- a-InGaZnO4 cooled at a rate of 270 × 10¹² K/s, metal with a share of the trapped electrons at interstitial H (charge -1; with two electrons trapped on metals): LAK ΔSCF on r2SCAN geometries (remark: not checked against measurements; a learned potential made the glass; without the cell's charged background, about 0.2 eV higher per unit of positive charge; most sites may ionize in a larger cell; some sites include a lasting rearrangement of the glass; most sites are probably less stable than at charge +1) Zn 2p XPS binding-energy shift from the element's average in the defect-free film (mean over 7 Zn-occupied sites) -0.29 eV, Zn 2p XPS binding-energy shift from the element's average in the defect-free film (lowest of 7 sites occupied by Zn) -0.72 eV, ΔBE(Zn 2p) relative to the Zn mean in the defect-free film (max of 7 Zn sites) 0.35 eV